Task: estimate the optB88-vdW result for a Bi-on-Ta substitution in L12 TaCo3 (sublattice concentration 1/8) (remark: doubtful: it includes the strain energy of another functional's geometry).
Answer: energy of substitution 4.25 eV

Q: What does MS1 give for Ag substituting for Zn in Be2ZnTe3 (Cc) (1 in 6) (remark: doubtful: it includes the strain energy of another functional's geometry)?
A: The energy of substitution is 1.37 eV.

Task: estimate the PET-OMat-S (machine-learned potential) result for As substituting for Te (site 6 of 6) in Cd2ZnTe3 (P1) (1 in 12).
Answer: energy of substitution 1.06 eV

Q: What does HSE give for a Na-on-Nb substitution in niobium(II) sulfide (No. 156) (sublattice concentration 1/18) (remark: doubtful: the cell isn't fully relaxed)?
A: The energy of substitution is -0.08 eV.

Q: What does GGA-PBEsol give for Te substituting for Se in Cd3S2Se (Fdd2) (1 in 4)?
A: The energy of substitution is 0.52 eV.

Q: What does PET-OMat-S (machine-learned potential) give for a Zn-on-In substitution in a sheet of InGaTe2 (sublattice concentration 1/9)?
A: The energy of substitution is 0.29 eV.

Q: What does GGA-PBEsol give for an Al-on-Co substitution in VCo3 (No. 221) (sublattice concentration 1/24)?
A: The energy of substitution is -0.34 eV.

Task: estimate the r²SCAN+D3(BJ)-ATM result for a Hf-on-Ta substitution in K2TaNbO6 (No. 8) (sublattice concentration 1/4).
Answer: energy of substitution 0.93 eV

Q: What does PET-OMat-S (machine-learned potential) give for a Co-on-Si substitution (site 4 of 7) in SnGe2Si7 (No. 44) (sublattice concentration 1/35)?
A: The energy of substitution is 1.33 eV.

Task: estimate the LDA result for a Zr-on-Ca substitution in CaMgLa2 (No. 123) (sublattice concentration 1/8) (remark: doubtful: it includes the strain energy of another functional's geometry).
Answer: energy of substitution 0.73 eV

Task: estimate the HSE result for a W-on-In substitution in CuAl2-type AgIn2 (sublattice concentration 1/16).
Answer: energy of substitution 3.90 eV

Q: What does r²SCAN give for a Cd-on-Sn substitution in tetragonal tin(II) oxide (sublattice concentration 1/16) (remark: doubtful: it includes the strain energy of another functional's geometry)?
A: The energy of substitution is 0.56 eV.

Q: What does mBEEF give for an Ag-on-Cu substitution in HfCu4Al (No. 216) (sublattice concentration 1/16) (remark: doubtful: it includes the strain energy of another functional's geometry)?
A: The energy of substitution is 0.81 eV.

Q: What does GGA-PBEsol give for Al substituting for Y in YAuO2 (P63/mmc) (1 in 8)?
A: The energy of substitution is 2.63 eV.

Task: estimate the HSE result for a S-on-O substitution (site 1 of 2) in Na5PuO6 (No. 12) (sublattice concentration 1/18) (remark: doubtful: it includes the strain energy of another functional's geometry).
Answer: energy of substitution 2.66 eV

Q: What does PET-OMat-S (machine-learned potential) give for In substituting for Fe in LiSr2Fe2N3 (C2/c) (1 in 8)?
A: The energy of substitution is 2.35 eV.